Simulation summary

According to r2SCAN-D4/SMD//B3LYP-D4, the oxidative attack of H₂O₂ on the Si–Si bond of SiH₂(SiH₃)–SiH₃ (a cluster representing silicon) in water (3 further explicit waters, etchant at 1 mol/L, multistep oxidation) (remark: this method missed its lab check) has a ΔGRC relative to isolated reactants (T = 25 °C) of 30.7 kJ mol⁻¹, a ΔG_TS1 vs. isolated reactants (Si–O bond making plus 2 H transfers, T = 25 °C) of 95.1 kJ mol⁻¹, a G(intermediate) − G(separated reactants) with the bond still intact at 25 °C of 93.5 kJ mol⁻¹, a Gibbs free energy of TS2 (Si–O formation, Si–Si and O–O cleavage, H transfer) relative to the separated reactants at 25 °C of 87.0 kJ mol⁻¹ and a free energy of the product complex with respect to the isolated reactants at 25 °C of -450.4 kJ mol⁻¹. At the rev-vdW-DF2 level, MeSH adsorbed on bare Rh(111) (coverage 1.01 per nm², intact) (remark: the same calculation in r2SCAN+rVV10 missed its lab check; at best metastable, as a reacted form is lower in r2SCAN+rVV10) shows an adsorption energy E_ads (negative = exothermic) of -1.46 eV. According to B3LYP-D4/C-PCM, the intermediate in the aqueous cleavage of the Ge-Ge bond of Ge(GeH3)(OH)2-GeH3 (a cluster model of germanium) by HCl (3 further explicit waters, etchant at 1 mol/L, its parts already together, direct path with no adduct; at this point: with the bond broken and a new group on the center) has a r(Ge–Ge_leaving) of 4.211 Å, an internuclear separation R(Ge–Cl) of the new bond of 2.221 Å and an angle between the newly bound group and the leaving group at the reaction center of 76 degrees. At the PBEsol + Boltzmann transport with a constant mean free path level, C54 TiSi2 (Fddd) (r2SCAN structure, axes a < b < c) (remark: the same calculation in r2SCAN missed its lab check; the mean Hall coefficient's sign depends on the scattering that is assumed) shows an ordinary low-field Hall coefficient RH for B ∥ a at 295 K (negative for electrons) of 2.02 ×10⁻¹⁰ m³/C, a weak-field ordinary Hall coefficient at 295 K with the magnetic field along the b axis of 1.66 ×10⁻¹⁰ m³/C, an ordinary part of the weak-field Hall coefficient at 295 K for H//c (RH < 0 if electron-like) of 2.18 ×10⁻¹⁰ m³/C and a direction-averaged ordinary low-field Hall coefficient RH at 295 K (negative for electrons) of 1.96 ×10⁻¹⁰ m³/C. At the r2SCAN on HSE06 geometries level, interstitial hafnium (Hfᵢ) in monoclinic HfO₂ (charge -1, spin 1/2, about C1 symmetry, nucleus: Hf with 7 O at 2.03 to 2.27 Å, 5.09 Å from the atom with the most spin) shows a Voronoi atomic spin population ρ of 0.010 electrons. According to HSE06 + transition-state theory with r2SCAN prefactors, hydrogen interstitial (H_i) in amorphous In-Ga oxide with In:Ga = 1:1 (mean over sites) (remark: a learned potential made the glass; not checked against measurements) has a log10 proton-transfer rate constant (s⁻¹) at 100 °C, O–H···O → O···H–O, lowest-barrier hop, q = +1 of 4.3, a log10 proton-transfer rate constant (s⁻¹) at 250 °C, O–H···O → O···H–O, lowest-barrier hop, q = +1 of 6.8 and a log10 proton-transfer rate constant (s⁻¹) at 400 °C, O–H···O → O···H–O, lowest-barrier hop, q = +1 of 8.0. At the DD-RSH-CAM level, As on Ti's site in rutile TiO2 (P42/mnm) (remark: a charge may not be stable; this method missed its lab check) shows a (0/+) charge transition level above the VBM of 3.25 eV, a (0/+) charge transition level below the CBM of 0.82 eV, a (-/0) charge transition level above the VBM of 3.29 eV and a (-/0) charge transition level below the CBM of 0.79 eV. At the DFT-r2SCAN level, an O atom (bonded to 1 Ga and 3 Zn; to 1 In, 1 Ga and 2 Zn without the defect; 2.46 Å from the defect) at interstitial H (charge -1; as a hydroxyl; nearest metals Zn at 2.3 Å, Ga at 2.4 Å, Zn at 2.6 Å, Ga at 2.7 Å and Zn at 2.7 Å) in InGaZnO₄ with an amorphous structure (remark: such values missed their lab check; a learned potential made the glass; the structure isn't a minimum in HSE06; it may ionize in a larger cell; metals trap two of the electrons, and in HSE06 such forms are almost never as stable as charge +1; includes a lasting rearrangement of the glass) shows a C_Q(¹⁷O) of -3.30 MHz and an asymmetry parameter of the nuclear quadrupole interaction of 0.55.